Within r2SCAN meta-GGA, a selenium-for-boron substitution (SeB) in B₃Ir₃Ni (R3̄) (8.33% Se) is found to have a length of lattice vector a of 6.265 Å, a unit-cell edge length c of 14.14 Å, a ⟨d_NN⟩ (dopant site, 8-fold coordination) of 2.553 Å and a ΔV/V (per-atom volumes) of 4.586 %.

Within GGA-PBEsol, a (110) film of La3CuO6 (about 10 Å thick (on the ordered crystal's own axes)) is found to have a length of lattice vector a of 6.784 Å, a b lattice parameter of 6.823 Å, an average nearest-neighbour interatomic distance of 2.071 Å and a thickness between the outermost atoms of 8.125 Å.

Within r2SCAN meta-GGA, Ti substituting for Fe (site 2 of 2) in FeSi2 (Cmce) (1 in 8) is found to have a length of lattice vector a of 10.02 Å, a b lattice parameter of 7.748 Å, a unit-cell edge length c of 7.809 Å, a ⟨d_NN⟩ (dopant site, 8-fold coordination) of 2.550 Å and a ΔV/V (per-atom volumes) of 3.297 %.

Nb substituting for Sc (site 2 of 2) in Sc3ZrGa12 (P4/mmm) (1 in 6) was studied in r2SCAN meta-GGA, where its length of lattice vector a equals 4.060 Å, its unit-cell edge length c equals 16.29 Å, its ⟨d_NN⟩ (dopant site, 12-fold coordination) equals 2.855 Å and its ΔV/V (per-atom volumes) equals -0.834 %.

Within r2SCAN meta-GGA, a germanium-for-arsenic substitution (GeAs) in AsIn₆P₄Sb (P3m1) (1 in 4) is found to have a length of lattice vector a of 4.251 Å, a unit-cell edge length c of 21.17 Å, a ⟨d_NN⟩ (dopant site, 4-fold coordination) of 2.567 Å and a ΔV/V (per-atom volumes) of -0.370 %.

Pt₅Se₈Te₂ (P3̄m1) was studied in r2SCAN+D3(BJ), where its length of lattice vector a equals 3.800 Å.

Within r2SCAN meta-GGA, a calcium-for-niobium substitution (CaNb) (12-fold site) in Nb₅Se₄ (I4/m) (1 in 15) is found to have a length of lattice vector a of 10.01 Å, a unit-cell edge length c of 3.477 Å, a ⟨d_NN⟩ (dopant site, 12-fold coordination) of 2.987 Å and a ΔV/V (per-atom volumes) of 2.204 %.

Within GGA-PBEsol, Ca₂MgPt₄Sn₃ (P4̄m2) is found to have a length of lattice vector a of 4.383 Å and a unit-cell edge length c of 11.17 Å.

Within r2SCAN meta-GGA, a titanium-for-indium substitution (TiIn) (site 1 of 3) in In₃S₆Sc (R3) (1 in 12) is found to have a length of lattice vector a of 6.553 Å, a unit-cell edge length c of 17.62 Å, a ⟨d_NN⟩ (dopant site, 6-fold coordination) of 2.515 Å and a ΔV/V (per-atom volumes) of -0.929 %.

Within HSE06 hybrid DFT, Br₃CsIn (Fm3̄m) is found to have a length of lattice vector a of 11.63 Å, a density of 4.112 g cm⁻³, an average nearest-neighbour interatomic distance of 3.024 Å and a minimum nearest-neighbour distance of 2.698 Å.

Within HSE06 hybrid DFT, a cesium-for-rubidium substitution (CsRb) in Cl₆NbRb (R3̄m) (25% Cs) is found to have a length of lattice vector a of 10.01 Å, a unit-cell edge length c of 8.839 Å, a ⟨d_NN⟩ (dopant site, 12-fold coordination) of 3.784 Å and a ΔV/V (per-atom volumes) of 1.021 %.

CoAsS (Pca21) was studied in r2SCAN meta-GGA, where its length of lattice vector a equals 5.561 Å, its b lattice parameter equals 5.567 Å and its unit-cell edge length c equals 5.555 Å. When it is measured, a = 5.61 Å (cobaltite, on the paper's own axes).